Computed values

PBEsol+DMFT at 600 K, paramagnetic gives Cr₂Sr₃O₈ in C2 (double counting: following, kelvin: 600) a gap of the paramagnet by DMFT of 0.0 eV, a mass enhancement by DMFT of 2.2, an electronic heat capacity coefficient γ by DMFT, per formula unit of 80.8 mJ/(mol K²), a paramagnet's largest lasting local moment along one axis by DMFT of 0.9 μB and a largest instantaneous local moment along one axis by DMFT of 1.79 μB.

r²SCAN predicts that KCN in R3̄m has a volume of 19 Å³/atom.

r²SCAN gives FePdC₂N₂ in R3̄m a density of 5.09 g/cm³, a cohesive energy of 5.29 eV/atom and a states at Fermi level of 0.328 per eV per atom.

GGA-PBE gives B2 FeRh in Pm-3m a bulk modulus of 202 GPa.

GGA-PBE predicts that Pt₂Tm in Fd3̄m has a formation energy of -1.1 eV/atom.

r2SCAN+rVV10 predicts that BiCaRb in P4/nmm has a formation energy of -0.9 eV/atom.

HSE gives Cs2Rb2KF5 in P42/m a calculated band gap of 7.3 eV.

diffusion Monte Carlo on cohesion (with LDA's fixed nodes) gives AlAsO4 in I41md a cohesive energy by diffusion Monte Carlo of 5.16 eV per atom.